First-principles data

rev-vdW-DF2 gives the reaction SiHCl3* → SiCl3* + H* on Ni/Si-terminated NiSi(111) with 1.9 dmap (1-dimethylamino-2-propoxide) per nm² preadsorbed (1.54 nm² cell, dmap: 1-dimethylamino-2-propoxide) (remark: this method missed its lab check on clean surfaces' barriers; the layer has a lower arrangement that the search missed; the barrier may be too low, as DFT didn't follow the whole path) an activation energy from the adsorbed reactant of 0.39 eV and a transition-state energy referenced to the vapour-phase reactant of 0.00 eV.
DFT-r2SCAN gives an O atom (neighbours Ga at 1.85 Å (which has 5 O), Zn at 2.15 Å (4 O), In at 2.23 Å (6 O), In at 2.25 Å (5 O); 2.44 Å from the defect) at an O vacancy (charge +2; the missing O was bonded to 2 In and 1 Ga; nearest metals Ga at 2.3 Å, In at 2.5 Å, Zn at 2.6 Å, In at 2.9 Å and Zn at 3.2 Å) in InGaZnO4 quenched into the amorphous state at 3 K ps⁻¹ (remark: not checked against measurements; a learned potential made the glass; includes a lasting rearrangement of the glass; without the cell's charged background, about 0.2 eV higher per unit of positive charge; with the core hole its sign may differ) an initial-state ΔBE(O 1s) vs. the O mean in the defect-free film of 0.48 eV and a ΔEB(O 1s, initial state) with respect to the same site in the defect-free cell of 0.70 eV.